Computed values

decomposition SiClI* → SiCl* + I* over Ni-terminated δ-Ni2Si(100), indexed with b < a < c; rev-vdW-DF2 (remark: the saddle has no imaginary mode on a rigid slab); breaking Si-I bond distance at the TS: 4.60 angstrom; net Bader charge on the adsorbate in the activated complex: 0.03 e; ZPVE correction to the forward barrier height: -0.01 eV
the reaction SiF3I* → SiF3* + I* on Si-terminated C49-TiSi2(021) (axes a < c < b); rev-vdW-DF2; breaking Si-I bond distance at the TS: 2.50 angstrom; TS imaginary mode frequency with a frozen slab (absolute value): 87 cm⁻¹; net Bader charge on the adsorbate in the activated complex: -0.22 e; ZPVE correction to the forward barrier height: -0.02 eV
the reaction SiI2CH3* → SiICH3* + I* on Si-terminated hexagonal MoSi2(10-11); rev-vdW-DF2 (remark: the surface itself rearranges); breaking Si-I bond distance at the TS: 3.06 angstrom; TS imaginary mode frequency with a frozen slab (absolute value): 120 cm⁻¹; net Bader charge on the adsorbate in the activated complex: -0.31 e; ZPVE correction to the forward barrier height: -0.02 eV
transfer of one I atom from SiI2N(C(CH3)(NCH(CH3)2))(CH(CH3)2)* to the Si-terminated NiSi2(111) surface, leaving SiIN(C(CH3)(NCH(CH3)2))(CH(CH3)2)*; rev-vdW-DF2; breaking Si-I bond distance at the TS: 2.88 angstrom; TS imaginary mode frequency with a frozen slab (absolute value): 46 cm⁻¹; net Bader charge on the adsorbate in the activated complex: -0.57 e; ZPVE correction to the forward barrier height: -0.05 eV